Computed values

| Crystal | Space group | Theory | Result |
|---|---|---|---|
| Hf-Zn-Ga compound Hf3Zn4Ga2 | C2/m | r2SCAN meta-GGA | density of states at the Fermi level with spin-orbit coupling 0.34 per eV per atom |
| FeNpBr6 (iron neptunium bromide) | P-31m | r2SCAN+U+rVV10 | minimum Fe–Br interatomic distance 2.64 Å; minimum Np–Br interatomic distance 2.77 Å |
| YMn2Al2C (yttrium manganese aluminum carbide) | P4/mmm | r2SCAN meta-GGA | density of states at the Fermi level 0.36 per eV per atom |
| Mg3HgS4 (magnesium mercury sulfide) | Pmn21 | r2SCAN shifted to the HSE06 gap | long-wavelength index of refraction 2.13; ε_inf 4.55; 589 nm refractive index 2.24; optical birefringence (λ → ∞) 0.017; birefringence Δn at 589 nm 0.022; Abbe coefficient 14 |
| Cs3LaAc2S6 (cesium lanthanum actinium sulfide) | C2/m | r2SCAN+rVV10 shifted to the HSE06 gap | refractive index at 589 nm normal to the ab plane 2.12; index of refraction along a at a wavelength of 589 nm 2.21; refractive index n along [010] at λ = 589 nm 2.21 |
| BaRu2Ga2C | P4/mmm | r2SCAN meta-GGA | volume 17 Å³/atom |
| B6N6H10 | C2/c | r2SCAN+rVV10 shifted to the HSE06 gap | long-wavelength index of refraction 1.65; ε_inf 2.72; 589 nm refractive index 1.67; optical birefringence (λ → ∞) 0.218; birefringence Δn at 589 nm 0.234; Abbe coefficient 40 |
| Cu3Se2O6Cl2 | P-1 | r2SCAN meta-GGA | E_above_hull 0.0 meV per atom; cohesive energy (E_coh) 3.58 eV per atom; calculated density 4.18 g cm⁻³ |
| Hf-Pd-In compound Hf2Pd3In | Cmmm | r2SCAN meta-GGA | density of states at the Fermi level 0.42 per eV per atom |
| CsCrP2Se7 | C2 | r2SCAN+rVV10 | E_form -0.5 eV per atom |
| Sc-Rh-Al compound ScRhAl | Pnma | r2SCAN meta-GGA | partial DOS of Sc 3d states at EF per eV and Sc atom 0.69; partial DOS of Rh 4d states at EF per eV and Rh atom 0.32; partial DOS of Al 3p states at EF per eV and Al atom 0.51 |
| HfZnGe (hafnium zinc germanide) | P4/nmm | r2SCAN meta-GGA | ε′(633 nm) 8.9; imaginary part of the dielectric constant at a wavelength of 633 nm 19 |
| Ti3Mn3Te2O16 | Cm | r2SCAN+U | E_form -2.1 eV per atom |
| La5Ga2P (lanthanum gallium phosphide) | Pnma | r2SCAN meta-GGA | average Bader volume of La 27.5 Å^3; average Bader volume of Ga 35.4 Å^3; average Bader volume of P 30.8 Å^3 |
| Ba3P2 (barium phosphide) | P-3m1 | r2SCAN+rVV10 | E(VB) − E(VB−1) 0.79 eV |
| MnSrOS | Cmc21 | r2SCAN meta-GGA | Neel temperature 220 K; mean-field ordering temperature 562 K; Curie-Weiss temperature θCW -608 K; magnon bandwidth 58 meV; spin-wave velocity vsw (maximum) 22 km s⁻¹ |